With optB88-vdW//rev-vdW-DF2, we obtain for AlCp adsorbed on Al/Ni-terminated NiAl(110) (remark: the same calculation in rev-vdW-DF2 missed its lab check) a formation energy (against AlCp(g)) of -2.29 eV and a formation energy (against Al(s), CH4(g) and H2(g)) of 4.29 eV.